[PBEsol] orthorhombic IrWO5 (iridium tungsten oxide) (Amm2, No. 38), neutral W-site vacancy (V_W), 28-atom simulation cell: N(E) within ~0.4 eV of E_F = 0.476 states/eV per atom
[PBEsol] orthorhombic Ti4Si3Ge (Fmmm, No. 69), substitutional As on the Si site (As_Si) (next to 2 Ge, 2 Si and 8 Ti), As doping level: 16.7%: N(E) within ~0.4 eV of E_F = 0.628 states/eV per atom
[PBE] tetragonal LuScAs2 (lutetium scandium arsenide) (P4/mmm, No. 123): N(E) within ~0.4 eV of E_F = 0.138 states/eV per atom
[LDA] NiCuAl (P3m1): N(E) within ~0.4 eV of E_F = 0.552 states/eV per atom